Calculated properties

## (101)-oriented alpha-cristobalite SiO₂ with 4.9 Q3 Si-OH surface sites per nm², band of the Si-O stretch of OH bonded to Hf and Si (one mode per cell) at the reacting site after the step Hf-O-H* + Zr(NMe2)4 → Hf-O-Zr(NMe2)3* + HNMe2 (earlier: HfCl4 binds at O-H and loses Cl as HCl, then H2O replaces the grafted group's Cl with OH, releasing HCl (three times)), supercell cross-section 1.6 nm²
r2SCAN+rVV10 results
remark: the product may have lower forms
⟨d⟩ of the stretching bonds: 1.664 Å
interatomic force constant along the bond axis, from the Cartesian Hessian: 20.1 eV/Å²